Computed values

| compound | space group | method | result |
|---|---|---|---|
| C6H12N2O8S3Zn | P21 | r2SCAN+rVV10 | shear modulus of elasticity 11.8 GPa; Young's modulus (Y) 30.3 GPa; lateral contraction ratio ν 0.28; theoretical density 2.14 g/cm³; modulus of hydrostatic compression 22.4 GPa; A<sub>U</sub> 0.48 |
| Zr4GaC2Bi | P-6m2 | DFT (r2SCAN) | EFG V<sub>zz</sub> (Bi) -56.1 ×10²¹ V/m²; asymmetry parameter of the electric field gradient at Bi 0.00; magnitude of the Bi quadrupole coupling constant 572 MHz; Bi NQR frequency ν<sub>NQR</sub> (highest line) 95.4 MHz |
| GdPdAl | Pnma | DFT (r2SCAN) | Pd–Al nearest-neighbor distance 2.60 Å; Gd–Pd nearest-neighbor distance 2.85 Å |
| SrBi5O9 | P1 | r2SCAN+rVV10 | elastic constant C<sub>24</sub> -10.3 GPa; elastic constant C<sub>25</sub> 5.5 GPa; elastic constant C<sub>26</sub> -3.1 GPa; elastic constant C<sub>34</sub> -0.6 GPa; elastic constant C<sub>35</sub> 8.1 GPa; elastic constant C<sub>36</sub> -1.9 GPa |